Q: What does r²SCAN+rVV10 give for monoclinic Rb3Y2HfS6 in C2/m?
A: The density of electronic states at εF is 0.34 per eV per atom.

Task: estimate the DFT-r2SCAN result for orthorhombic AgIn3Ga in Cmce.
Answer: density of electronic states at εF 0.38 per eV per atom

Task: estimate the DFT-r2SCAN result for cubic Zr4Co7Ge6 in Im-3m.
Answer: density of electronic states at εF 0.40 per eV per atom

Q: What does DFT-r2SCAN give for cubic Li2AuGa in F-43m?
A: The density of electronic states at εF is 0.28 per eV per atom.